r2SCAN predicts that Mg4ZnO5 in C2/m (at 600 K) has a cubic anharmonic force as a percentage of the harmonic force at classical thermal displacements of 19, a Γ_4ph as a percentage of Γ_total for heat-carrying phonons of 17 and a percentage of κ_lat carried by phonon coherences of 14.